Calculated properties

Compound & Symmetry & System & Functional & Remark & Isotropic ⁶⁷Zn hyperfine coupling a [MHz] & Axial ⁶⁷Zn hyperfine coupling b (A∥ = a + 2b) [MHz] \\
\hline
wurtzite ZnO & P63mc & N on O's site next to interstitial Zn, charge +2, spin 1/2, about C1 symmetry, nucleus: Zn with 3 O at 1.95 to 1.97 Å and 1 N at 2.09 Å, 2.09 Å from the atom with the most spin & PBEsol on HSE06 geometries & the isotropic part lacks core polarization & -7.56 & 5.71 \\